Simulation summary

Task: estimate the r2SCAN with semicore states result for an O atom (bonded to 2 In and 1 Ga at 1.94 to 2.14 Å) in amorphous In-Ga oxide (In:Ga = 3:1) (defect-free, quenched sample 1) (remark: such values missed their lab check; a learned potential made the glass).
Answer: ¹⁷O QCC (C_Q) 2.96 MHz

Q: What does harmonic transition-state theory on rev-vdW-DF2 give for CH3NH* → CH3N* + H* on the Si-terminated TaSi2(10-12) surface (remark: this method missed its lab check on barriers)?
A: The log₁₀ of the forward rate constant k_f (s⁻¹) at 200 °C is 3.0, the log₁₀ of the forward rate constant k_f (s⁻¹) at 300 °C is 4.8, the log₁₀ of the forward rate constant k_f (s⁻¹) at 400 °C is 6.1 and the log10 of the reverse reaction rate per site in s⁻¹ at unit coverages and 300 °C is 1.8.

Task: estimate the DFT (r2SCAN) result for the Si-S pair (Si on Cu's site and S on Cu's site) in Cu in Fm-3m (108-site supercell, 5.24 Å apart, on lattice sites 5.05 Å apart, sharing 1 host neighbour) (remark: this method missed its lab check on indium's pairs in Cu and Ag).
Answer: E_b (positive if bound) -0.021 eV

Task: estimate the r2SCAN on rescaled PBEsol geometries result for an isolated [110] wire in vacuum, 1.72 nm in diameter, of cubic platinum in Fm-3m (43 atoms in one repeat length).
Answer: density of states at the Fermi level 1.75 states/(eV atom)

Task: estimate the HSE06 (relaxed in HSE06) result for hydrogen interstitial (H_i) in amorphous In-Ga oxide with In:Ga = 2:1 (site mean) (remark: a learned potential made the glass; not checked against measurements; the RPA puts such levels lower in energy).
Answer: (+1/-1) transition level below the conduction band minimum (only hydride configurations counted for charge -1) -1.11 eV

Q: What does HSE06 ΔSCF on r2SCAN+rVV10 geometries give for a surface Zn atom (bonded to 4 O, and to O of the adsorbate; 1.1 Å below the adsorbate-free surface's top heavy atom) beside intact adsorbed MoO2Cl2 on hydroxylated wurtzite ZnO(0001), with 5.6 bridging OH per nm² (coverage 0.92 per nm²) (remark: its lab check passed, but had no case like this; the slab has an unscreened polarization field; partly dissociated, with a bond stretched by over 18%; the slab's own field lowers the top's lines by roughly 0.2 eV against the substrate's; its calibration, in a metal, may not carry over; a bond of the surface opens)?
A: The zinc 2p3/2 ionisation energy referred to the adsorbate-free surface's vacuum level after calibration against a single measured line is 1024.19 eV.

Task: estimate the r2SCAN+rVV10 result for the reaction Si-O + HF → Si-F + H-O of one molecule with one Si-O bond in amorphous SiOC (9 at.% C, no H, modeled as Si42C10O64) (state: product, site: one bond picked for low E_TS, r = 1.7 Å, attacked Si coordination: 3 O + 1 C, leaving O coordination: 2 Si at 125° to the bond) (remark: the glass is a bond-switching model).
Answer: Si–O distance for the scissile bond (attacked to departing atom) 3.21 angstrom, internuclear distance r between the attacked silicon and the fluorine of the attacking molecule 1.60 angstrom, separation of the migrating hydrogen from the molecule-derived fluorine 2.35 angstrom and distance between the leaving-group oxygen and the transferring hydrogen 0.97 angstrom

Task: estimate the r2SCAN+rVV10 result for polar orthorhombic (Pca21) Hf0.5Zr0.5O2 with Sr on 6.25% of the cation sites and compensating vacancies on 3.12% of the O sites ((111) film at -2% biaxial strain, one quasi-random Hf15Zr15Sr2O62 cell, single domain, axis 1 the long one and 3 along the polarization as counted from fluorite).
Answer: clamped-ion term e33^(0) 0.54 C/m2, ion-relaxation contribution to e33 -2.25 C/m2 and C33 at fixed internal atomic coordinates 443 GPa

Q: What does HSE06-D3(BJ)//r2SCAN+rVV10 give for the reaction H2S(g) → SH* + H* (dissociative adsorption) at the two atoms of one dimer (bare As and bare As) on pristine GaAs(001) c(4×4)β (central dimer of the block, 1.28 nm² surface cell) (remark: not checked against measurements)?
A: The ΔE_ads before reaction (negative if bound) is -0.27 eV and the reaction energy ΔE, separated reactants → product is 0.82 eV.

Task: estimate the DFT-PBEsol result for perovskite SrZrO3 with 2 Ba for Sr in 8 formula units (one quasi-random cell, stress-free) (remark: not checked against measurements).
Answer: relative energy ΔE referenced to 0.75 perovskite SrZrO3 and 0.25 perovskite BaZrO3 38.6 meV per formula unit

Q: What does DFT (LDA) give for monoclinic (P21/c) HfO2 with Gd on 6.25% of the cation sites, Ti on 3.12% of the cation sites and compensating vacancies on 1.56% of the O sites (stress-free, one quasi-random Hf29Gd2TiO63 cell) (remark: not checked against measurements)?
A: The ε_∞ (mean) is 4.98.

Q: What does transition-state theory on r2SCAN+rVV10 give for the reaction SiHCl3(g) → SiHCl2* + Cl* (dissociative adsorption; SiHCl2 goes to the Sn atom and Cl to the Si atom) at the two atoms of one dimer (bare Si and bare Sn) on otherwise H-terminated Si(001)-(2×1) (surface cell area 2.36 nm²) (remark: this method missed its lab check on barriers)?
A: The log10(k/s⁻¹) from the adsorbed state at 800 °C is 9.7 and the log10(k/s⁻¹) from the adsorbed state at 1000 °C is 10.0.

Task: estimate the rev-vdW-DF2 result for the reaction MoF6* → MoF5* + F* on Mo(110) precovered with 5.3 NH per nm² (1.12 nm² cell) (remark: this method missed its lab check on clean surfaces' barriers; the layer rearranges into a higher form than its reference, and a lower one may exist; any barrier to entering the layer is left out; DFT didn't follow the whole path; the saddle is mainly another motion than the bond's breaking).
Answer: energy of the activated complex relative to the reactant in the gas phase -2.53 eV

Task: estimate the r2SCAN+rVV10 result for the band of the O-H stretch of OH bonded to two Al (one mode per cell) at the reacting site after the step O-H* + O-MoF5* → (O)2MoF4* + HF (earlier: MoF6 binds at O-H and loses F as HF) on hydroxylated alpha-Al2O3 (0001) carrying 15.3 × 10¹⁴ bridging OH/cm² (1.4 nm² supercell) (remark: not checked against measurements; the product may have lower forms).
Answer: I_IR per cell (E ⊥ surface) 17 km/mol

Q: What does r2SCAN molecular dynamics give for the recoil ejection of N from the surface of rearranged a-Si3N4 + F + NH system (11.16 eV primary knock-on atom N, 1.35 Å deeper than the outermost atom, 3 N–Si bonds to the slab, directed along the normal toward vacuum, 1.16 nm² cell, 0 K, one simulation) (remark: a learned potential made the glass)?
A: The N restoring force (t = 4.48 fs) is 6.66 eV/Å, the N restoring force (t = 9.86 fs) is 8.48 eV/Å, the N restoring force (t = 17.83 fs) is 2.70 eV/Å, the N restoring force (t = 28.33 fs) is 1.45 eV/Å and the N restoring force (t = 44.83 fs) is 0.39 eV/Å.

Task: estimate the rev-vdW-DF2 result for the conversion of Al(CH3CH(CH2)CH3)2* and ScBr3* into Al(CH3CH(CH2)CH3)2Br* and ScBr2* on aluminum/scandium-terminated Al3Sc(111) (remark: this method missed its lab check; no saddle was found on the path).
Answer: E_max(proposed path) − ΣE(separately adsorbed reactants) 0.90 eV

Q: What does DFT (r2SCAN) give for an In atom (with a share of the trapped electrons; neighbours O at 2.17, 2.20, 2.25, 2.31 and 2.39 Å; nearest metal In at 3.14 Å; 1.89 Å from the defect) at an O vacancy (charge 0; the missing O was bonded to 2 In and 1 Zn; nearest metals In at 1.6 Å, In at 1.9 Å, Zn at 3.4 Å, Zn at 3.4 Å and Zn at 3.5 Å) in amorphous InGaZnO4 of low density (5.53 g/cm³) (remark: not checked against measurements; a learned potential made the glass; with the core hole its sign may differ)?
A: The initial-state In 1s binding energy relative to the average for indium in the defect-free film is 0.57 eV and the In 1s binding energy shift in the initial-state approximation, relative to the same atom without the defect is 0.76 eV.

Q: What does DFT-PBEsol give for H segregant at the N-terminated Cu(111)/WC-type TaN(0001) coincidence interface (A = 0.66 nm² per solute, coincidence lattice of 4:3 surface meshes, azimuthal rotation 30°, TaN strained by -0.6% and -0.6%) (remark: the same calculation in r2SCAN missed its lab check; an idealized interface, with no sites tried inside the TaN; the fracture surfaces are metastable)?
A: The Rice-Wang change in work of separation per solute atom, solute on the TaN fracture surface (negative if embrittling) is -1.62 eV.

Q: What does r2SCAN + spin-orbit coupling + Boltzmann transport with a constant mean free path give for KRh2P2 in I4/mmm (r2SCAN structure) (remark: the same calculation in r2SCAN missed its lab check; so anisotropic that a polycrystal's value can lie far from the mean; numerically unsure, as it hardly conducts in one direction)?
A: The apparent Hall density at T = 295 K based on the magnitude of the average R_H is 1.24 ×10²² cm⁻³.

Q: What does r2SCAN + transition-state theory with r2SCAN vibrations give for the Al adatom on fcc Al(100) (ideal cut) (remark: this method missed its lab check)?
A: The log10 of the defect diffusion coefficient in cm²/s at 300 °C is -5.9, the log10 of the surface diffusivity δD_s in cm³/s at 100 °C is -21.3, the log10 of the surface diffusivity δD_s in cm³/s at 300 °C is -17.5 and the log10 of the surface diffusivity δD_s in cm³/s at 400 °C is -16.5.

Task: estimate the r2SCAN with a full core hole result for an O atom (of a hydroxyl; neighbours Ga at 1.89 Å (which has 4 O), Zn at 2.00 Å (4 O); H at 0.969 Å; 0.97 Å from the defect) at interstitial H (charge +1; as a hydroxyl; nearest metals Ga at 2.4 Å, Zn at 2.4 Å, Ga at 2.6 Å, In at 2.9 Å and Ga at 3.1 Å) in amorphous oxide with a metal composition of In:Ga:Zn = 1:3:6 (spectrum broadened by 1 eV, photon energies calibrated using the experimental ZnO peak) (remark: such values missed their lab check; a learned potential made the glass).
Answer: oxygen K-edge XAS onset (0.25 Mb cross-section threshold) 533.91 eV, spectral centroid E_c of the oxygen K-edge absorption in the range 528 to 548 eV 539.41 eV, energy position of peak 1 of 2 in the O K-edge X-ray absorption near-edge structure 536.4 eV and position of the 2nd of 2 oxygen K-edge absorption peaks 539.4 eV

Task: estimate the transition-state theory on HSE06-D3(BJ)//r2SCAN+rVV10 result for the reaction [C4H12NSi]* + Ru(tmm)(CO)3 → [C4H12NSi]Ru(tmm)(CO)2* + CO (Ru(tmm)(CO)3 = tricarbonyl(trimethylenemethane)ruthenium) at a full inhibitor layer of bis(dimethylamino)dimethylsilane (bound by SiMe2(NMe2)2 + H* → SiC4H12N* + C2H7N; 3.1 per nm²), less one molecule per cell, on amorphous Ta2O5 with 4.7 OH per nm² (1.27 nm² cell, gas at 10 Pa) (remark: not checked against measurements; an unconfirmed saddle; one patch of a glass that a learned potential made; the slab has a lower form; with estimated vibrations).
Answer: log k (base 10, k in s⁻¹) for the surface reaction from the adsorbed state at 250 °C -6.4

Q: What does r2SCAN+rVV10//rev-vdW-DF2 give for the elementary step Rh(C2H5)F* → RhF* + C2H5* on RhAl(110) with mixed Al/Rh termination (remark: this method puts whole depositions too far uphill)?
A: The reaction energy for separately adsorbed reactants and products is 0.78 eV.

Task: estimate the transition-state theory on optB88-vdW//r2SCAN+rVV10 result for the reaction [C2H3O2]* + MoCl5 → Cl* + [C2H3O2]MoCl4* at a full inhibitor layer of acetic acid (bound by AcOH + OH* → C2H3O2* + H2O; 5.6 per nm²) on Cu2O(100) with 5.6 bridging OH/nm² (model of native copper oxide) (A = 1.43 nm², P = 10 Pa) (remark: not checked against measurements; from a constrained structure, not a true saddle; its electronic state is in doubt; the product can fall back, so it assumes a further step that takes 1 s; the top may be a constrained point on the way into the layer; with estimated vibrations).
Answer: log10(net TOF / s⁻¹) at 250 °C, without competing reactions -6.1, log10(net TOF / s⁻¹) at 400 °C, without competing reactions -7.7 and log10(net TOF / s⁻¹) at 550 °C, without competing reactions -8.6

Q: What does PBE0-D3(BJ)/SMD//B3LYP-D4 give for aqueous Sn–N bond cleavage by H2O2 (O–O bond intact) in the Sn(OH)3-NHSn(OH)3 cluster model of an oxidized tin nitride surface (3 additional explicit water molecules, 1 M etchant, alternative to the lowest pathway found, incoming group binds to the metal first) (remark: this method missed its lab check; the metal has fewer neighbors than in many solids, so may react far more easily than its film; the metal may hold too few waters; ωB97M-V's barriers on metals are below measured ones; forms with a further bridge, which can be much lower, were left out)?
A: The largest free energy barrier at 25 °C measured from the reactants or any preceding minimum is 102.0 kJ mol⁻¹.

Task: estimate the ωB97M-V//ωB97X-D3(BJ) result for the gas-phase dissociation Ru(PhEt)(dmbd)⁺ → Ru(PhEt) + dmbd⁺ (PhEt: ethylbenzene, dmbd: 2,3-dimethylbutadiene) (remark: not checked against measurements; the double hybrid and the other functionals disagree).
Answer: dissociation energy (T = 0 K) 5.91 eV

Q: What does transition-state theory on optB88-vdW//r2SCAN+rVV10 give for the reaction O-H* + Ru(dmbd)(CO)3 → O-Ru(CO)3(dmbd·H)* (Ru(dmbd)(CO)3 = tricarbonyl(2,3-dimethylbutadiene)ruthenium) at a full inhibitor layer of trimethoxy(propyl)silane (bound by Si(nPr)(OMe)3 + H* → SiC5H13O2* + CH4O; 2.8 per nm²), less one molecule per cell, on amorphous SiO2 with 4.1 OH/nm² (A = 1.45 nm², P = 10 Pa) (remark: not checked against measurements; an unconfirmed saddle; one patch of a glass that a learned potential made; the slab has a lower form; with estimated vibrations)?
A: The log k (base 10, k in s⁻¹) for the surface reaction from the adsorbed state at 250 °C is -8.5.

Q: What does r2SCAN+rVV10 give for (Ta, N) co-doped rutile TiO2 with 2 Ta replacing Ti and 2 N replacing O in 8 formula units (lowest-energy configuration found, zero stress, space group P1) (remark: not checked against measurements)?
A: The average Ta–ligand bond length is 1.997 angstrom, the shortest Ta–ligand distance is 1.959 angstrom, the CN_eff(Ta) is 5.9, the max. Ta displacement from ideal site is 0.06 angstrom, the average Ti–ligand bond length is 1.964 angstrom and the shortest Ti–ligand distance is 1.860 angstrom.

Task: estimate the CCSD(T)//ωB97X-D3(BJ) result for the reaction RhF2(OH)(g) → RhF(OH)(g) + F(g) (remark: not checked against measurements).
Answer: bond dissociation energy D_0 3.03 eV

Task: estimate the ωB97M-V//ωB97X-D3(BJ) result for the gas-phase dissociation Al(vinyl)Cl2⁻ → Al(vinyl)Cl + Cl⁻ (remark: not checked against measurements).
Answer: dissociation energy (T = 0 K) 2.37 eV

Task: estimate the r2SCAN+rVV10 result for a Zr-for-Mo substitution in 2H-molybdenum(IV) selenide in P6_3/mmc.
Answer: QTAIM charge of the Zr atom with the defect in the -1 charge state 1.75 e and QTAIM charge of the Zr atom with the defect in the -2 charge state 1.73 e

Task: estimate the transition-state theory on RPBE with r2SCAN+rVV10's prefactor result for a single Mo adatom on W(110) under 1.5% of biaxial compression (remark: not checked against measurements).
Answer: hop frequency per pathway in the easiest direction at 25 °C 0.26 s⁻¹, hop frequency per pathway in the easiest direction at 100 °C 100 s⁻¹, hop frequency per pathway in the easiest direction at 250 °C 90000 s⁻¹ and hop frequency per pathway in the easiest direction at 400 °C 3.9e+06 s⁻¹